DFT results

When a neutral vacant Cl site (2-fold site) in Cl4 Hf1 in P-1 (30-atom supercell) is calculated with PBE+D3(BJ), the average outward displacement of the defect's nearest neighbors is -0.042 Å and the largest host-atom relaxation distance is 0.766 Å.